Compound  Space group  Case  Functional  Remark  Result
Pt8V  I4/mmm, #139  Ge(Pt) (next to 10 Pt and 2 V), 1 of 24 replaced  OFR2  -  mean density of states in a window of roughly ±0.4 eV centred on EF 0.941 states/eV per atom
SnGeSi2Se8  C2, #5  neutral V(Sn), 48-atom supercell  HSE06 hybrid DFT  -  average outward relaxation of the first-neighbor shell around the defect -0.365 angstrom; maximum change in position of a host atom 1.020 angstrom
wurtzite InP  -  Mn(In), 1 of 18 replaced  mTASK  -  cell spin magnetic moment 4.011 Bohr magnetons; maximum spin magnetic moment on a single atom 4.327 Bohr magnetons
InAgTi  -  (11-20)-cut slab, ~9 Å thick, outermost Ag replaced by Au  HSE06 hybrid DFT  -  mean density of states in a window of roughly ±0.2 eV centred on EF 0.695 states/eV per atom
YZr3Al8  R3m  neutral B interstitial, 36-atom cell  r2SCAN meta-GGA  -  maximum change in position of a host atom 0.450 angstrom
PbSnNb  Cc, #9  -  r2SCAN meta-GGA  -  mean density of states in a window of roughly ±0.4 eV centred on EF 0.514 states/eV per atom; Hill shear modulus 45.21 GPa; Hill-averaged Young's modulus 117.3 GPa; mixing energy relative to NbSn2 and NbPb2 in the Fddd structure 8.360 meV/atom; Poisson's ratio νH in the Hill approximation 0.297; longitudinal sound speed in the polycrystalline material 3.978 km/s
BaCaZn  P4/mmm  -  SOGGA  -  mean density of states in a window of roughly ±0.2 eV centred on EF 0.887 states/eV per atom
GaCu2Zr  Fm-3m, #225  (110) facet, slab thickness = 8.7 Å  HSE06 hybrid DFT  -  WF 4.47 eV
Al2Ga3P2As3  C2, #5  Cd(Ga) (next to 3 As and 1 P), 1 of 9 replaced  r2SCAN meta-GGA  -  substitution energy E_sub 1.55 eV
NbTaAsP  P1, #1  Si(P) (next to 2 Nb and 4 Ta), 1 of 12 replaced  HSE06 hybrid DFT  -  theoretical occupied-unoccupied gap 0.000 eV
Co2Mn4SiGe  P-4m2, #115  -  PBEsol+DMFT  -  largest persistent d-electron local moment in the paramagnet 2.984 Bohr magnetons; largest instantaneous d-shell moment m_inst 3.263 Bohr magnetons
FeCrY2  R3m, #160  Ni(Cr), 1 of 7 replaced  r2SCAN meta-GGA  -  mean density of states in a window of roughly ±0.4 eV centred on EF 1.038 states/eV per atom
SnGa2CuCa  C2, #5  -  DFT (PBEsol)  -  V/N 20.1 A^3/atom
MnZnSnAgSe4  C2, #5  -  r2SCAN meta-GGA  -  net spin moment 0.50 μB/atom
In2SiS2Se  P-1, #2  -  rVV10  without LO-TO splitting  highest phonon wavenumber at q = 0 (without LO–TO splitting) 517 cm^-1
PtTi2  I4/mmm, #139  neutral O(i), supercell size: 27 atoms, reference: pure elements  r2SCAN meta-GGA  -  energy of formation -4.37 eV
rock salt BiGd  -  (001) facet, slab thickness = 15.7 Å  r2SCAN meta-GGA  doubtful: it includes the strain energy of another functional's geometry  surface energy per unit area 0.52 J/m^2
Ga2YLa  P4/mmm, #123  (110) facet, slab thickness = 20.5 Å  DFT (PBEsol)  -  WF 3.21 eV
AlAg  P4/mmm, #123  (100) facet, slab thickness = 12.8 Å  DFT-LDA  -  WF 4.41 eV
In2MnGeO6  R3, #146  neutral In(Mn), 40-atom supercell  r2SCAN meta-GGA  doubtful: the moment doesn't fit the electron count, so bands are partly filled on this k-mesh  theoretical largest Eg near the Fermi energy 0.918 eV; theoretical occupied-unoccupied gap 0.000 eV
Y3ZnGa2  P4/mmm  -  DFT (PBEsol)  doubtful  mean density of states in a window of roughly ±0.2 eV centred on EF 0.552 states/eV per atom
GaNi2Ca2C  Immm, #71  (100) facet, slab thickness = 4.0 Å  r2SCAN+rVV10  -  surface energy per unit area 1.46 J/m^2
brownmillerite-type Al2Ca2O5  -  Mo(Al) (6-fold site), 1 of 8 replaced  r2SCAN meta-GGA  doubtful: two programs disagree under PBEsol  maximum spin magnetic moment on a single atom 1.777 Bohr magnetons
Ni2SiO4  Fd-3m  Se substituting for O, 1 in 16  r2SCAN meta-GGA  -  lattice constant a 8.213 angstrom; d_avg (doped site to nearest atom) 2.182 angstrom; ΔV_atom/V_atom 6.444 %